Computed values

At the PBEsol on HSE06 geometries level, As on Ga's site in wurtzite GaN in P63mc (charge +1, spin 1/2, about C3v symmetry, nucleus: Ga with 4 N at 1.93 to 1.99 Å, 5.17 Å from the atom with the most spin, mean of 3 alike) (remark: this charge is never the stable one; the isotropic part lacks core polarization) shows a ⁶⁹Ga isotropic hyperfine coupling of 37.2 MHz and an anisotropic part (A∥ − a_iso)/2 of the ⁶⁹Ga hyperfine interaction of 3.67 MHz.